First-principles data

## an O vacancy with added N near the interface of amorphous HfO2 on amorphous In2O3, 5.4 Å into the amorphous HfO2 from interface 1
TASK results
remark: one site in one model; a metastable level in HSE06; the defect moves or rebonds away from this site; includes a wider rearrangement of the stack; an unsure charge correction; the same calculation in HSE06 missed its lab check
thermodynamic transition level ε(+4/+3) relative to the valence band maximum of amorphous In2O3: 0.46 eV